OH-terminated amorphous SiO2 (4.1 OH nm⁻²), band of the symmetric Si-Cl stretch of Cl bonded to Si (mixed with the skeletal bend at SiH bonded to two Cl and O; one mode per cell) at the reacting site before the step O-SiHCl2* + H2O → O-SiHCl(OH)* + HCl (earlier: SiHCl3 binds at O-H and loses Cl as HCl), 1.5 nm² cell
functional: r2SCAN+rVV10
remark: one small patch, and a learned potential made the glass; less sure, as it couples to atoms that were held
share of the named motion in the band: 67 %